First-principles data

Ge3N4 (P31c) was studied in B3PW91, where its computed widest gap near the Fermi level equals 4.121 eV and its computed gap between filled and empty levels equals 4.121 eV.

Si substituting for Al (14-fold site) in NpFe4Al8 (I4/mmm) (6.25% Si) was studied in GGA-PBEsol, where its lattice constant a equals 8.588 Å, its lattice constant c equals 4.935 Å, its mean distance from the doped site to its 14 nearest neighbours equals 2.816 Å and its change in volume per atom equals -0.835 %.

Within r²SCAN, the (100) facet of tetragonal SrCaTe4 (P4/nbm, #125) (6.8 Å thick film) is found to have an electron affinity of 3.96 eV.

Within GGA-PBEsol, the (001) facet of orthorhombic V3CrMn (Cmcm, #63) (4.0 Å thick film) is found to have a density of states within about 0.2 eV of the Fermi level of 1.543 states/eV per atom.

Within r²SCAN, the (11-20) surface of FrLuS2 (P63/mmc) (6.0 Å film) is found to have an ionization energy of 3.88 eV.

Within GGA-PBEsol, the (010) surface of MgNiSi (Pnma) (7.9 Å film) is found to have a work function of 4.39 eV.

V_Ge[0] (site 3 of 3) in rhombohedral Sn2Ge3Se2Te3 (R3m, #160) (40-atom cell, μ_i = μ_i(pure element)) was studied in GGA-PBEsol, where its defect formation energy equals 0.23 eV.

Within HSE, the (10-11) facet of hexagonal Mn3Ge (P63/mmc, #194) (9.0 Å thick film) is found to have a net moment of 2.67 μB/atom.

A vanadium-for-In substitution in D019 Ni3In (25% V substitution) was studied in WC, where its net spin moment of the cell equals 0.000 μB and its largest spin moment on one atom equals 0.000 μB.

The (010) facet of orthorhombic Ca2ZrO4 (Pbam, #55) (14.7 Å thick film) was studied in GGA-PBEsol, where its electron affinity equals 1.46 eV.

The (110) surface of Zr5Rh4Cu (P4/mmm) (9.3 Å film) was studied in HSE (remark: doubtful: it includes the strain energy of another functional's geometry), where its surface energy equals 1.49 J/m2.

Within HSE, triclinic CuAgPbTe3 (P1, #1) is found to have a density of states within about 0.4 eV of the Fermi level of 0.289 states/eV per atom.